Calculated properties

- Au2ZnAl in Fm-3m: r2SCAN current spin polarization (I_maj − I_min)/(I_maj + I_min) 0.0 %, minimum plasma energy ħω_p over all directions 9.02 eV, intraband plasma frequency maximised over crystal directions 9.02 eV, resistivity–mean free path product 9.2 10⁻¹⁶ Ω m², ρλ along the best axis 9.2 10⁻¹⁶ Ω m², ρλ along the worst axis 9.2 10⁻¹⁶ Ω m²
- Ta6NbAl in Pmn2_1: r2SCAN current spin polarization (I_maj − I_min)/(I_maj + I_min) 0.0 %, minimum plasma energy ħω_p over all directions 2.24 eV, intraband plasma frequency maximised over crystal directions 2.82 eV, resistivity–mean free path product 17.6 10⁻¹⁶ Ω m², ρλ along the best axis 15.1 10⁻¹⁶ Ω m², ρλ along the worst axis 21.6 10⁻¹⁶ Ω m²
- LiSc3Zn8 in Pmmm: r2SCAN+rVV10 current spin polarization (I_maj − I_min)/(I_maj + I_min) 0.0 %, rms Fermi velocity 4.82 10⁵ m/s, minimum plasma energy ħω_p over all directions 2.50 eV, resistivity–mean free path product 15.8 10⁻¹⁶ Ω m², ρλ along the best axis 9.8 10⁻¹⁶ Ω m², ρλ along the worst axis 34.1 10⁻¹⁶ Ω m²
- Rh3ZnAl2 in P-3m1: r2SCAN current spin polarization (I_maj − I_min)/(I_maj + I_min) 0.0 %
- Li6MgO in R-3m: r2SCAN+rVV10 current spin polarization (I_maj − I_min)/(I_maj + I_min) 0.0 %, rms Fermi velocity 6.25 10⁵ m/s, minimum plasma energy ħω_p over all directions 0.40 eV, resistivity–mean free path product 19.2 10⁻¹⁶ Ω m², ρλ along the best axis 12.9 10⁻¹⁶ Ω m², ρλ along the worst axis 922.3 10⁻¹⁶ Ω m²
- LiCu2Al in Fm-3m: r2SCAN current spin polarization (I_maj − I_min)/(I_maj + I_min) 0.0 %, minimum plasma energy ħω_p over all directions 8.75 eV, intraband plasma frequency maximised over crystal directions 8.75 eV, resistivity–mean free path product 7.6 10⁻¹⁶ Ω m², ρλ along the best axis 7.6 10⁻¹⁶ Ω m², ρλ along the worst axis 7.6 10⁻¹⁶ Ω m²
- YAuGe in P-6m2: r2SCAN current spin polarization (I_maj − I_min)/(I_maj + I_min) 0.0 %
- HfNiSi3 in Cmmm: r2SCAN current spin polarization (I_maj − I_min)/(I_maj + I_min) 0.0 %, minimum plasma energy ħω_p over all directions 2.30 eV, intraband plasma frequency maximised over crystal directions 4.00 eV, resistivity–mean free path product 27.5 10⁻¹⁶ Ω m², ρλ along the best axis 20.6 10⁻¹⁶ Ω m², ρλ along the worst axis 51.9 10⁻¹⁶ Ω m²